When rhombohedral Zn2GeO4 (zinc orthogermanate) (space group R-3) (wavelength: 266, thickness: 1200, diameter: 40, bias: 3, gap: HSE06, bands: semilocal) is calculated with AMSET (on r2SCAN's bands), the μe in the photodiode is 77.0 cm²/Vs and the hole mobility in the photodiode is 1.5 cm²/Vs. We ran DFT (r2SCAN) on orthorhombic ZnBe2S3 (space group Imm2) and found that its magnetization M is 0.0 μB/atom. When In3Ga3TeSe5Cl6 (space group P1) is calculated with hybrid DFT (HSE06), the magnetization M is 0.0 μB/atom. We ran DFT (r2SCAN) on tetragonal NaBa4Y2B8O18IBr2 (space group P4_2nm) and found that its cell volume per atom is 15 A^3/atom.